Simulation summary

Calculations on Pd3Se4 (C2/m) (uniaxial strain ∥ [100]: -1.5%) with r²SCAN yield a volume per atom of 19.6 A^3/atom.